Crystal & Space group & System & Theory & Computed minimum direct band gap [eV] \\
\hline
tetragonal ordered AlAs0.5Sb0.5 & P-4m2, no. 115 & +1% isotropic strain within the (001) plane & GW (G0W0 from PBE) & 1.366 \\
cubic TiNiSi & F-43m, no. 216 & under 15 GPa & GW (G0W0 from PBE) & 2.133 \\